Calculated properties

formula	symmetry	system	theory	specific surface energy [J/m2]
Eu5Pd2	C2/c	(0 0 1)-oriented surface, 3.8 Å thick	DFT (r2SCAN)	0.69
ScTiPd2	P4/mmm	(1 1 0)-oriented surface, 6.7 Å thick	PET-OMat-S (machine-learned potential)	1.17